orthorhombic Mn2Ni5Al in Fmmm, No. 69 | r2SCAN meta-GGA | magnetization M: 0.00 μB/atom
tetragonal Ca2Zn in I4/mmm, No. 139 | r2SCAN meta-GGA | real part of the dielectric function at 633 nm: -11 | optical dielectric constant (imaginary part, 633 nm): 5.8
hexagonal Tl5Pu3O12 in P-62m, No. 189 | r2SCAN+U | spontaneous magnetization: 0.16 T | Fermi-level spin polarization: 100 %
Dy2B4C in Immm | r2SCAN meta-GGA | interband part of Im ε(ω) at a photon energy of 0.5 eV: 18 | interband part of Im ε(ω) at a photon energy of 0.75 eV: 19 | interband part of Im ε(ω) at a photon energy of 1 eV: 22 | interband part of Im ε(ω) at a photon energy of 1.25 eV: 20 | interband part of Im ε(ω) at a photon energy of 1.5 eV: 17 | interband part of Im ε(ω) at a photon energy of 2 eV: 11